Simulation summary

oxygen-deficient HfO2 in the antipolar Pbca phase, with 1.56% of oxygen sites empty and no charge compensation, epitaxially constrained to the polar phase's -2% biaxially strained (001) plane, in its own most stable orientation, Hf32O63 cell | LDA (remark: not checked against measurements) | pseudocubic lattice parameter, shortest axis 4.877 Å | intermediate pseudo-cubic cell parameter 5.078 Å | longest pseudocubic lattice parameter 5.178 Å
gas-phase reaction SiH3(OiPr) → SiH2 + iPrOH | CCSD(T)//PBE0-D3(BJ) (remark: not checked against measurements) | single-step enthalpy barrier at 298 K 317.1 kJ mol⁻¹
amorphous In-Zn mixed oxide with a molar In-to-Zn ratio of 1:3, O atom (neighbours Zn at 1.93 Å (which has 4 O), Zn at 2.08 Å (4 O), In at 2.13 Å (4 O), In at 2.48 Å (6 O); 1.81 Å from the defect) at an O vacancy (charge +2; the missing O was bonded to 4 In; nearest metals In at 2.2 Å, In at 2.5 Å, In at 2.6 Å, In at 2.6 Å and Zn at 2.9 Å) | LAK on r2SCAN geometries (remark: such values missed their lab check; a learned potential made the glass) | ¹⁷O quadrupolar coupling constant C_Q -2.01 MHz | η_Q 0.39
Pd2Be (I4/mmm, #139) | r2SCAN + Boltzmann transport with electron-phonon scattering (remark: this method missed its lab check on Hall coefficients for a constant mean free path) | weak-field ordinary Hall coefficient at 295 K with the magnetic field along the a axis -0.792 ×10⁻¹⁰ m³/C | low-field ordinary R_H (295 K, H ∥ c) 0.121 ×10⁻¹⁰ m³/C | ordinary R_H at 295 K (low-field limit, directional average, negative if electron-like) -0.488 ×10⁻¹⁰ m³/C | phonon-limited Hall mobility at 295 K from direction-averaged transport coefficients 15 cm² V⁻¹ s⁻¹
wurtzite AlN (P63mc), Be on Al's site next to a vacancy of Al, net spin 1 μB at charge +1 and 0 μB at charge 0, in a metastable form at charge +1 | r²SCAN (remark: the same atoms are lower as another defect; may be a broken-symmetry spin state; the spin is unsure) | mass-weighted structural difference ΔQ = (Σ m_i ΔR_i²)^½ between charge states +1 and 0 1.74 amu^½ Å | max. atomic displacement, +1/0 0.38 Å
amorphous InGaZnO4 with 6.9 OH per nm², C atom (in C11H24N3Zr; bonded to H, 2 C and Zr; one of 5 alike) of reacted ZrCp(NMe2)3 (turned into C11H24N3Zr (with H from the slab, on Ga and O)), coverage 0.86 per nm² | r2SCAN ΔSCF on r2SCAN+rVV10 geometries (remark: not checked against measurements; one small patch, and a learned potential made the glass; the surface is metastable, as it has a lower form; other products may be lower) | core-level C 1s binding-energy shift (relative to C bonded to H, 2 C and Zr in gaseous ZrCp(NMe2)3) -0.01 eV | initial-state part of the C 1s shift (relative to C bonded to H, 2 C and Zr in gaseous ZrCp(NMe2)3) 0.88 eV | final-state (screening) part of the C 1s shift (relative to C bonded to H, 2 C and Zr in gaseous ZrCp(NMe2)3) -0.89 eV
the gas-phase dissociative electron attachment e⁻ + GaHMeCl → GaMeCl + H⁻ | PBE0-D3(BJ)//ωB97X-D3(BJ) (remark: not checked against measurements) | thermochemical threshold at 0 K 2.59 eV
reaction Al(EtCp)(CH3)* → Al(EtCp)* + CH3* on Al-terminated RuAl(100) | harmonic transition-state theory on optB88-vdW//rev-vdW-DF2 (remark: the same calculation in rev-vdW-DF2 missed its lab check on barriers) | log10(k_f/s⁻¹) at 200 °C 0.0 | log10(k_f/s⁻¹) at 300 °C 2.3 | log10(k_f/s⁻¹) at 400 °C 4.0 | log10 of the reverse rate constant in s⁻¹ at 300 °C, per site at unit coverages 4.9
amorphous In-Ga oxide (In:Ga = 1:5), H atom (neighbours Ga at 2.13 Å (which has 4 O), Ga at 2.17 Å (4 O); nearest O at 1.93 and 2.25 Å) with the most spin in its sphere at interstitial H (charge 0; as H on metal; nearest metals Ga at 2.1 Å, Ga at 2.2 Å, Ga at 2.9 Å, Ga at 2.9 Å and In at 3.1 Å) | LAK on r2SCAN geometries (remark: a learned potential made the glass; the structure isn't a minimum in HSE06; this form is never the stable one in HSE06) | A_iso(¹H) 1116 MHz | ¹H hyperfine coupling tensor principal component (smallest in magnitude) 1108 MHz | A_mid(¹H) (hyperfine principal value of intermediate magnitude) 1115 MHz | principal hyperfine parameter A_ii of ¹H (largest in magnitude) 1124 MHz
first transition state in the aqueous cleavage of the Si-O bond of Si(OH)F2-OH by H3PO4, 3 further explicit waters, etchant at 1 mol/L, associative path; at this point: Si-O forms | B3LYP-D4/C-PCM | Si–O_LG distance (LG: leaving group) 1.614 Å | absolute value of the imaginary frequency 138 cm^-1 | bond-forming Si–O distance 2.262 Å | bond angle between the attacking and departing groups 86 °
tetragonal P42/nmc HfO2 co-doped with Nb on 12.5% of cation sites and N on 6.25% of anion sites, fully relaxed, single Hf28Nb4O60N4 SQS | PBEsol (remark: not checked against measurements) | pseudocubic lattice parameter, shortest axis 5.043 Å | intermediate pseudo-cubic cell parameter 5.052 Å | longest pseudocubic lattice parameter 5.189 Å
model ruthenium native oxide, disordered RuO2 on Ru(0001), OH density 3.8 per nm², reaction O-H* + Ru(tmm)(CO)3 → O-Ru(CO)3(tmm·H)* (Ru(tmm)(CO)3 = tricarbonyl(trimethylenemethane)ruthenium) at a full inhibitor layer of (dimethylamino)trimethylsilane (bound by SiMe3(NMe2) + H* → SiC3H9* + C2H7N; 2.5 per nm²), less one molecule per cell,, surface cell area 1.57 nm² | r2SCAN+rVV10 (remark: one patch of a glass that a learned potential made; other bonds change too) | interatomic distance between the reacting hydrogen and carbon atoms at the transition state 1.40 Å | interatomic distance between the reacting ruthenium and oxygen atoms at the transition state 2.95 Å | interatomic distance between the reacting oxygen and hydrogen atoms at the transition state 1.34 Å | interatomic distance between the reacting ruthenium and carbon atoms at the transition state 2.34 Å
Ruddlesden-Popper Sr4Zr3O10, stress-free, space group P21/c | PBEsol (remark: not checked against measurements; the Ruddlesden-Popper cell can't hold tilts that may lower it) | softest optical mode frequency at Γ (34 atoms per cell, LO-TO splitting not included) 66 cm^-1 | ω_max(Γ) (optical modes, 34-atom cell, no LO-TO splitting) 770 cm^-1
amorphous phase of In-Ga-Zn-O with 1:1:4 cation stoichiometry, O atom (bonded to 1 In and 3 Zn; 2.84 Å from the defect) at an O vacancy (charge +2; the missing O was bonded to 2 In and 2 Zn; nearest metals Zn at 2.4 Å, In at 2.4 Å, In at 2.4 Å, Zn at 2.9 Å and Zn at 3.4 Å) | r²SCAN (remark: not checked against measurements; a learned potential made the glass; without the cell's charged background, about 0.2 eV higher per unit of positive charge; with the core hole its sign may differ) | initial-state O 1s core-level shift (CLS) from the mean O binding energy in the defect-free film 0.46 eV | initial-state O 1s core-level binding energy shift relative to the same atom in the defect-free structure 0.48 eV
clean (0001) facet of Ru, reaction [C5H6O2]H* + Ru(EtCp)(dmpd) → [C5H6O2]Ru(EtCp)* + Hdmpd (Ru(EtCp)(dmpd) = (2,4-dimethylpentadienyl)(ethylcyclopentadienyl)ruthenium) at a full inhibitor layer of acetylacetone (enol) (bound by Hacac → C5H7O2* + ½ H2; 2.5 per nm²), less one molecule per cell,, at a gas pressure of 10 Pa, in a 1.57 nm² simulation cell | transition-state theory on rev-vdW-DF2//r2SCAN+rVV10 (remark: not checked against measurements; the product can fall back, so it assumes a further step that takes 1 s; with estimated vibrations) | log10 of net reaction events per site per second at 150 °C, disregarding competing reactions -19.1 | log10 of net reaction events per site per second at 250 °C, disregarding competing reactions -17.4 | log10 of net reaction events per site per second at 350 °C, disregarding competing reactions -14.6
diamond cubic elemental silicon, S–C complex (S_Si–C_Si), charge 0, atom: C with 3 Si at 1.86 to 1.87 Å, part of the defect | HSE06 ΔSCF on r2SCAN geometries (remark: such values missed their lab check; one k-point can split like atoms by about 0.3 eV) | C 1s BE shift referenced to the carbon-on-silicon defect with charge 0 -2.08 eV